We ran GGA-PBE on NaLi₂N₃O₆ [Imm2] and found that its mean distance from Li to its 7 nearest neighbours is 2.355 Å. When NaLi₃ScNbN₄ [Pm] is calculated with GGA-PBEsol, the mean distance from Li to its 7 nearest neighbours is 2.412 Å and the mean distance from Na to its 7 nearest neighbours is 2.484 Å.